Computed values

Within r²SCAN, BaFScSe2 [P4/mmm, tetragonal] is found to have an electron band mass of 0.35 mₑ.
F6KTlZn2 [Fm-3m, cubic] was studied in r²SCAN, where its electron band mass equals 0.76 mₑ.
HfSeH2 [I4mm] was studied in WC, where its electron band mass equals 0.41 mₑ.
Within GGA-PBEsol, ZnC4H4Se4 [C2, monoclinic] is found to have an electron band mass of 1.39 mₑ.